Simulation summary

According to harmonic transition-state theory on rev-vdW-DF2, the reaction MoO2(acac)2* → MoO2(acac)* + acac* on Mo(110) precovered with 9.1 NH per nm² (1.75 nm² cell, acac: acetylacetonate) (remark: this method missed its lab check on clean surfaces' barriers; the layer rearranges into a higher form than its reference, and a lower one may exist; the layer has a lower arrangement that the search missed; the barrier may be too high, as the path starts above the reactants' lowest state; only an estimate, as no saddle converged; may be too fast, as any rise to the separated fragments isn't counted) has a log₁₀ of the forward rate constant k_f (s⁻¹) at 200 °C of -10.8, a log₁₀ of the forward rate constant k_f (s⁻¹) at 300 °C of -6.5 and a log₁₀ of the forward rate constant k_f (s⁻¹) at 400 °C of -3.4. According to rev-vdW-DF2, the reaction Sc(N(CH3)2)3* → Sc(N(CH3)2)2* + N(CH3)2* on Sc/Si-terminated ScSi(010) (axes c < a < b) (remark: this method missed its lab check) has an E_a from the adsorbed reactant of 0.94 eV and an E_TS − E(gas-phase reactant) of -2.89 eV. According to LAK on r2SCAN geometries, Zn₂SnO₄ (P₄₁₂₂) with 25% Ta substitution for Sn (3.1×10²¹ cm⁻³) (neutral dopants in a periodic supercell, undoped r2SCAN lattice parameters, without SOC) (remark: not checked against measurements) has a spectral weight of the unfolded band at the Fermi surface of 60 %, a Ta-derived fraction of the band at the Fermi level E_F of 21 % and a replaced-atom character of the undoped band at the Fermi surface of 5.7 %. According to HSE06 on r2SCAN+rVV10 geometries, rock salt AlN with Ca on 4.17% of the cation sites and Sn on 4.17% of the cation sites (stress-free, one quasi-random Al44Ca2Sn2N48 cell) (remark: this method missed its lab check) has a calculated band gap (counting any defect levels) of 4.74 eV. According to PBEsol ΔSCF on r2SCAN+rVV10 geometries, a surface Si atom (bonded to 3 Si, and to Ru of the adsorbate; 4.4 Å below the adsorbate-free surface's top heavy atom) beside reacted RuO4 (split into ORu (on Si) and 3 × O (on Si)) on Si(100)-(2×1), with one NH2 and one H on each dimer, and every NH2 on the same side of the row (coverage 0.85 per nm²) (remark: its lab check passed, but had no case like this; other products may be lower) has a Si 2p3/2 binding energy (referenced to the vacuum level of the adsorbate-free surface, calibrated to one measured line) of 103.41 eV and a XPS chemical shift of Si 2p3/2 from the substrate component of 0.02 eV. According to r2SCAN+rVV10 on r2SCAN geometries, the recoil ejection of O from the surface of initially clean Al(100) with 3.1 O atoms added per nm² (O knocked outward at 0° to the surface normal, no atom higher, 3 O-Al bonds to the substrate, 1.27 nm² supercell at 0 K) (remark: the same calculation in r2SCAN missed its lab check on differences between elements' cohesive energies) has a rigid dissociation energy for loss of neutral O (no atoms relaxed) of 8.03 eV. At the r2SCAN + T-matrix and Boltzmann transport level, Au at the C position (Au(C)) in β-silicon carbide (+1 charge state, 1 × 10²⁰ defects per cm³, excluding phonon scattering by free carriers) (remark: this method missed its lab check on dopants that give free carriers; the defect's scattering is probably a little low; rough, as its electronic state depends on the k-points) shows a phononic thermal conductivity k_ph at 200 K of 167 W m-1 K-1, a phononic thermal conductivity k_ph at 400 K of 125 W m-1 K-1 and a phononic thermal conductivity k_ph at 600 K of 98.2 W m-1 K-1. At the HSE06 (relaxed in HSE06) level, a-In-W-O (In:W = 14:1) containing an H_i defect (structure 3, 156 atoms per cell, E_F = E_C, μ = ½E(H₂)) (remark: a learned potential made the glass; the activation energy is too high, to judge by measurements on In-Ga-Zn oxides) shows an E_form,min + E_mig (long-range), charge +1 of -0.19 eV. According to RPBE//r2SCAN+rVV10, the ligand transfer F* + BI3 → I* + BFI2, which hands I to a top Zn atom (originally bonded to 4 F and 1 O) on surface-fluorinated wurtzite ZnO(101̄0), θ(F) = 11.9 nm⁻² (1.34 nm² surface cell) (remark: r2SCAN+rVV10 missed its lab check on barriers; a higher saddle may lie on the way; the surface is metastable, as it has a lower form) has an activation energy from the adsorbed state of 0.21 eV, an energy of the transition state relative to the isolated reactants of 0.44 eV and an E_TS − E_products(ads) of 0.32 eV. According to PBEsol ΔSCF on HSE06 geometries, a Zn atom (bonded to 4 O at 1.86 to 2.02 Å; 2.0 Å from the defect's centre; 1.9 Å into the amorphous In3GaZn2O8 from the interface) at N on O's site with added H (charge +5; spin moment 1 μB; 1.8 Å into the amorphous In3GaZn2O8 from the interface) in a stack of amorphous HfO₂ film on amorphous In₃GaZn₂O₈ (remark: atoms' shifts narrowly missed their lab check; one small model of the interface; includes a wider rearrangement of the stack; atoms move off their sites) has an initial-state part of the defect-induced Zn 2p BE shift (same atom, with vs. without the defect) of 1.10 eV and a final-state contribution to the Zn 2p core-level shift relative to the same atom without the defect of -0.03 eV. According to B2GP-PLYP-D3(BJ)//ωB97X-D3(BJ), the gas-phase dissociative electron attachment e⁻ + CoH(cod) → CoH⁻ + cod (cod: 1,5-cyclooctadiene) (remark: not checked against measurements; a ground state's spin is unsure; spin-contaminated; an electronic state is unsure) has a thermochemical threshold at 0 K of 0.98 eV. At the rev-vdW-DF2 level, CH₃CH₂CH₂C on the (101) face of Al/Cu-terminated θ-CuAl₂ shows a net Bader charge of the adsorbate of -1.56 e, a ΔΦ upon adsorption (1 adsorbate per 1.41 nm²) of -0.21 eV and a largest harmonic frequency of the adsorbed species of 3001 cm^-1. At the LAK on r2SCAN geometries level, an O atom (bonded to 2 In and 2 Ga at 1.94 to 2.37 Å) in amorphous In-Ga mixed oxide with a molar In-to-Ga ratio of 3:1 (melt-quench model no. 8, without defects) (remark: such values missed their lab check; a learned potential made the glass) shows a ¹⁷O quadrupolar coupling constant C_Q of -3.20 MHz. According to LAK on r2SCAN geometries, an In atom (bonded to 5 O; 2.93 Å from the defect) at an O vacancy (charge +2; the missing O was bonded to 2 In and 1 Zn; nearest metals Zn at 1.5 Å, In at 2.1 Å, Zn at 2.7 Å, In at 2.9 Å and Zn at 3.1 Å) in amorphous In-Zn mixed oxide with a molar In-to-Zn ratio of 2:1 (remark: such values missed their lab check, which had only other elements; a learned potential made the glass; the sign means little, as η is near 1) has a nuclear quadrupole interaction constant C_Q(¹¹⁵In) of -237 MHz. According to rev-vdW-DF2, the band of the O-H stretch of hydrogen-bonded OH bonded to Si (one mode per cell) at the reacting site before the step O-HfCl3* + glycol → O-HfCl2(OCH2CH2OH)* + HCl (earlier: HfCl4 binds at O-H and loses Cl as HCl) on hydroxylated (101) face of α-cristobalite SiO₂ with 4.9 OH nm⁻² present as single silanols (cell area 1.6 nm²) (remark: such values missed their lab check in r2SCAN+rVV10) has a harmonic wavenumber of 3487 cm^-1. At the PBE0-D3(BJ)//ωB97X-D3(BJ) level, the gas-phase ligand exchange SiH(N(CH3)2)3 + SiH2Cl2 → SiHCl(N(CH3)2)2 + SiH2ClN(CH3)2 (remark: not checked against measurements) shows an enthalpy change of the reaction at 298 K of -22.8 kJ mol⁻¹.